Computed values

crystal & theory & remark & In_Ru–V_Ru pair migration barrier along [1$\bar{1}$00] [eV] & In_Ru–V_Ru pair migration barrier along [11$\bar{2}$$\bar{3}$] [eV] \\
\hline
grain-boundary diffusion of In along the (11$\bar{2}$2)[1$\bar{1}$00] symmetric tilt boundary of hcp Ru & RPBE & the same calculation in r2SCAN missed its lab check & 2.20 & 1.79 \\